First-principles data

| Crystal | Symmetry | Method | Remark | Result |
|---|---|---|---|---|
| ZrTe3 | P21/m | r²SCAN+rVV10 | - | solar absorption efficiency of a flat surface 57 %; −ε′/ε″ (633 nm) 0.00; spectral reflectance at 633 nm 40 % |
| NaGa3 | I-4m2 | r²SCAN | - | formation energy per atom -0.1 eV/atom |
| MnAgAs | P4/nmm | r²SCAN | - | formation energy per atom -0.2 eV/atom |
| ZrTi2S6 | P21/m | r²SCAN, of the electrons alone, at long wavelengths | - | optical anisotropy Δn 1.291; refractive index 3.490 |
| Th2GeN2Te2 | R-3m | r²SCAN+rVV10 | without LO-TO splitting | top zone-centre optical mode 500 cm⁻¹ |
| YBi2O4Br | P4/mmm | HSE06 | - | theoretical smallest direct gap 2.76 eV |
| GaHfF7 | Cmme | r²SCAN | - | density 5.95 g cm⁻³; energy above the lowest-energy combination of other phases 29 meV atom⁻¹; cohesion energy 5.23 eV/atom |
| ordered Na0.5Li0.5S | P63/mmc | r²SCAN, of the electrons alone | - | refractive index 1.975 |